Computed values

Compound & Space group & System & Theory & Result \\
\hline
triclinic Er-Zr-Ni compound Er$_{2}$ZrNi$_{2}$ & P-1 & - & DFT-r2SCAN & G-modulus 19.6 GPa; tensile modulus 54.4 GPa \\
NaPaO3 & R3c & (01-12) surface & r2SCAN+rVV10 & specific surface energy 1.18 J m⁻² \\
tetragonal Ta$_{2}$CSe & P4/nmm & - & DFT-r2SCAN & bulk modulus B$_{0}$ 78 GPa \\
Sc2Ru3RhAl4 & P4/mmm & - & DFT-r2SCAN & bulk modulus B$_{0}$ 167 GPa \\
monoclinic yttrium aluminum silicide Y$_{2}$AlSi & P2$_{1}$/m & - & DFT-PBEsol & G-modulus 54 GPa; tensile modulus 132 GPa \\
CuInTe2 & Pmc21 & (120) surface & r2SCAN+rVV10 & specific surface energy 0.42 J m⁻² \\
tetragonal LiCuCdGeS$_{4}$ & I-4 & vacant S site & the study of a defect in HSE06 (with r2SCAN's lattice and size correction) & donor level below the CBM (HSE06) 2.17 eV; HSE06 defect acceptor level above the VBM 2.47 eV; depth of the deepest anion vacancy level from the nearest band edge (HSE06) 0.40 eV \\
triclinic aluminum iridium tungsten oxide Al$_{7}$IrW$_{12}$O$_{48}$ & P1 & - & DFT-r2SCAN & highest magnetic moment on any atom 0.34 Bohr magnetons; magnetic polarization J 0.00 T \\
monoclinic gallium fluoride Ga$_{3}$F$_{8}$ & C2/c & - & PBE0 & formation energy per atom -2.69 eV per atom \\
InGeAsO6 & P312 & - & r2SCAN+rVV10 & formation energy per atom -1.76 eV per atom \\
Cs3Ge13Si4 & Fd-3m & - & DFT-r2SCAN & density ρ 4.92 g/cm3; energy above the lowest-energy combination of other phases 83 meV atom⁻¹; atomization energy per atom 3.58 eV per atom; density of states at the Fermi level 0.39 per eV per atom \\
hexagonal Bi2Ge2Te5 & P-3m1 & Cu on Ge's site & derived from HSE06, and from a hydrogen-like model (on r2SCAN+rVV10's band mass), and from the study of a defect (r2SCAN+rVV10, against HSE06's band edges) & formation energy of the ionized Cu dopant with the Fermi level at the valence band maximum 0.58 eV \\